Calculated properties

DFT-r2SCAN gives Fe2Co3Al (P-3m1) a mean surface energy of the equilibrium shape of 2.724 J/m², a flatness of the equilibrium shape of 1.02, an elongation of the equilibrium shape of 1, a sphericity of the equilibrium shape of 0.95 and a formation energy of a 5 nm particle of -0.093 eV per atom.
DFT-r2SCAN gives DyHf4Ru5 (R-3m, #166) a mean surface energy of the equilibrium shape of 2.45 J/m², a flatness of the equilibrium shape of 1.068, an elongation of the equilibrium shape of 1, a sphericity of the equilibrium shape of 0.97 and a formation energy of a 5 nm particle of -0.443 eV per atom.